First-principles data

crystal	symmetry	case	expt.	theory	remark	result
In2Ga2AsN3	Fmm2	-	-	DFT (PBEsol)	-	mass density 6.404 g/cm3; mean nearest-neighbour distance 2.085 angstrom; cell length a 7.017 angstrom; cell parameter along the b axis 7.224 angstrom; unit-cell edge length c 9.945 angstrom; mean nearest-neighbour (NN) distance of arsenic for a coordination number of 4 2.433 angstrom
YScGaAl3N6	C2	-	-	PET-MAD-S 1.6 (machine-learned potential)	-	atomic volume 10.0 Å^3/atom
SiO2	P6_222	-	a = 5.01, c = 5.47 Å (β-quartz), density = 2.533 g/cm³ (high quartz (hexagonal, called α in source), high-temperature form)	DFT-LDA	-	cell length a 5.055 angstrom; unit-cell edge length c 5.544 angstrom; mass density 2.439 g/cm3; mean nearest-neighbour distance 1.608 angstrom; mean nearest-neighbour (NN) distance of silicon for a coordination number of 4 1.608 angstrom
Co9S8	I4/mmm	point defect P(S) (5-fold site), site fraction 1/16	-	DFT (r2SCAN)	-	near-Fermi-level density of states (DOS, window half-width ≈ 0.4 eV) 0.419 states/eV per atom
PtNi3Si4	Pm	-	-	DFT (PBE)	-	near-Fermi-level density of states (DOS, window half-width ≈ 0.4 eV) 0.297 states/eV per atom
MgCePd	P-62m	point defect In(Pd) (9-fold site), site fraction 1/9	-	DFT (PBEsol)	-	near-Fermi-level density of states (DOS, window half-width ≈ 0.4 eV) 3.188 states/eV per atom; electron spin polarization in an energy window around EF 48.36 %; total spin magnetic moment of the cell 6.996 μB; highest spin moment of any atom 0.681 μB
HfZr3O8	Immm	(001) surface, 6.9 Å film	-	hybrid DFT (HSE06)	-	calculated band gap Eg 5.30 eV
WMo2S4Se2	P3m1	point defect V(Se)^0 (next to 3 Mo), cell size N_atoms = 36	-	vdW-DF	-	calculated E_gap (HOMO-LUMO) 0.042 eV
Si2COS	Cc	-	-	DFT (PBE)	-	mass density 2.390 g/cm3; mean nearest-neighbour distance 1.798 angstrom; cell length a 9.396 angstrom; cell parameter along the b axis 6.252 angstrom; unit-cell edge length c 5.509 angstrom; lattice parameter β (conventional cell) 93.26 degrees
FeCoNi(010) slab	Imm2	slab thickness = 5.3 Å	-	DFT (PBE)	-	near-Fermi-level density of states (DOS, window half-width ≈ 0.2 eV) 1.192 states/eV per atom; electron spin polarization in an energy window around EF -71.85 %; highest spin moment of any atom 2.955 μB
ScBiSb2Te6	Pm	2D slab, 2-layer	-	PBE+D3(BJ)	-	energy of cleavage 0.48 J/m^2
In2AlN3	-	(100) slab, ~10 Å thick, indexed on the ordered crystal's axes	-	WC	-	electron affinity 4.32 eV
Zr2PtNiSn2	R3m	(11-20) surface, 4.4 Å film	-	DFT (PBE)	-	E_surf 1.57 J/m^2
ordered Ti0.5Zr0.5	-	(100) slab, t_film ≈ 8 Å, surface ∥ parent {11-20}_hex	-	RPBE	-	near-Fermi-level density of states (DOS, window half-width ≈ 0.2 eV) 1.263 states/eV per atom
InGaAl2N4	P-42m	point defect Si(N), site fraction 1/16	-	DFT (PBEsol)	doubtful	calculated E_gap (HOMO-LUMO) 0.077 eV
ordered Sn0.5Ge0.5O2	Immm	-	-	PBEsol+D3(BJ)	doubtful: it includes the strain energy of another functional's geometry	formation energy per atom -1.78 eV/atom